Computed values

[r2SCAN+rVV10] MoNOF7 (P-1, triclinic): calculated density = 3.45 g/cm3, E_compound − E_competing phases = -23 meV atom⁻¹, cohesive energy per atom = 4.05 eV/atom
[r²SCAN] Co2NiInSn2 (Cmmm): calculated density = 8.54 g/cm3, cohesive energy per atom = 3.90 eV/atom, total DOS at the Fermi energy = 0.337 per eV per atom
[r2SCAN+rVV10] In6Te5 (R-3m, rhombohedral): calculated density = 6.30 g/cm3, E_compound − E_competing phases = 67 meV atom⁻¹, cohesive energy per atom = 2.91 eV/atom, total DOS at the Fermi energy = 0.36 per eV per atom
[r2SCAN+rVV10] MgAgAu14 (P4/mmm, tetragonal): calculated density = 17.49 g/cm3, E_compound − E_competing phases = 3 meV atom⁻¹, cohesive energy per atom = 3.76 eV/atom, total DOS at the Fermi energy = 0.26 per eV per atom
[r²SCAN] LaSiAsPH (Pca21): calculated density = 4.62 g/cm3, E_compound − E_competing phases = 21 meV atom⁻¹, cohesive energy per atom = 4.23 eV/atom
[r²SCAN] CsTi6Ge4Si2Te6 (Fmmm, orthorhombic): calculated density = 5.08 g/cm3, E_compound − E_competing phases = 28 meV atom⁻¹, cohesive energy per atom = 4.25 eV/atom, total DOS at the Fermi energy = 0.32 per eV per atom
[r2SCAN+rVV10] Na3As-type Li3P: calculated density = 1.48 g/cm3, E_compound − E_competing phases = -111 meV atom⁻¹, cohesive energy per atom = 2.89 eV/atom; vs experiment: density 1.44 g/cm³ (hexagonal, calculated from X-ray cell)
[r²SCAN] CoPN2 (Fdd2): calculated density = 5.17 g/cm3, E_compound − E_competing phases = 127 meV atom⁻¹, cohesive energy per atom = 4.61 eV/atom